{"compound": "ZnNi(CN)4", "space_group": "P42/mmc", "method": "DFT-HSE06", "computed electronic band gap [eV]": 5.4}
{"compound": "orthorhombic CuBi₂CsS₄", "space_group": "Cmcm", "method": "DFT-HSE06", "computed electronic band gap [eV]": 1.2}
{"compound": "MgPt3O6", "space_group": "Cmmm", "method": "DFT-HSE06", "computed electronic band gap [eV]": 1.4}
{"compound": "rhombohedral Y₃Se₂I₂", "space_group": "R3̄m", "method": "r2SCAN+rVV10", "computed electronic band gap [eV]": 0.0}